First-principles data

Task: estimate the r²SCAN result for orthorhombic LaRh5Si2 (Immm).
Answer: elastic stiffness constant C44 44.2 GPa, elastic stiffness constant C55 119 GPa and elastic stiffness constant C66 66.4 GPa

Task: estimate the r²SCAN result for ThCr2Si2-type LaIr2Si2.
Answer: elastic stiffness constant C11 321 GPa, elastic stiffness constant C12 129 GPa, elastic stiffness constant C13 90.1 GPa, elastic stiffness constant C33 196 GPa, elastic stiffness constant C44 117 GPa and elastic stiffness constant C66 148 GPa

Q: What does r2SCAN+rVV10 give for monoclinic As2Se2S (C2/m)?
A: The elastic stiffness constant C11 is 26.5 GPa, the elastic stiffness constant C12 is 12.1 GPa, the elastic stiffness constant C13 is 7.8 GPa, the elastic stiffness constant C22 is 113 GPa, the elastic stiffness constant C23 is 25.4 GPa and the elastic stiffness constant C33 is 44.1 GPa.

Q: What does r²SCAN give for monoclinic NiPd3Ge4 (Pm)?
A: The elastic stiffness constant C11 is 207 GPa, the elastic stiffness constant C12 is 126 GPa, the elastic stiffness constant C13 is 102 GPa, the elastic stiffness constant C22 is 166 GPa, the elastic stiffness constant C23 is 118 GPa and the elastic stiffness constant C33 is 193 GPa.

Q: What does r2SCAN+rVV10 give for triclinic CH6N6O5 (P-1)?
A: The elastic stiffness constant C11 is 62.1 GPa, the elastic stiffness constant C12 is 16.7 GPa, the elastic stiffness constant C13 is 20.4 GPa, the elastic stiffness constant C22 is 49.6 GPa, the elastic stiffness constant C23 is 13.1 GPa and the elastic stiffness constant C33 is 50.9 GPa.

Q: What does r²SCAN give for cubic RuIrGaSi (F-43m)?
A: The elastic stiffness constant C11 is 467 GPa, the elastic stiffness constant C12 is 159 GPa and the elastic stiffness constant C44 is 66.0 GPa.

Task: estimate the r2SCAN+rVV10 result for monoclinic Ba2Ag2Se3 (C2/m).
Answer: elastic stiffness constant C11 76.4 GPa, elastic stiffness constant C12 24.0 GPa, elastic stiffness constant C13 32.0 GPa, elastic stiffness constant C22 83.8 GPa, elastic stiffness constant C23 36.5 GPa and elastic stiffness constant C33 75.6 GPa

Q: What does r2SCAN+rVV10 give for rhombohedral BaSn2P2 (R-3m)?
A: The elastic stiffness constant C11 is 103 GPa, the elastic stiffness constant C12 is 26.1 GPa, the elastic stiffness constant C13 is 29.8 GPa, the elastic stiffness constant C33 is 66.3 GPa, the elastic stiffness constant C44 is 48.7 GPa and the elastic stiffness constant C14 is -21.6 GPa.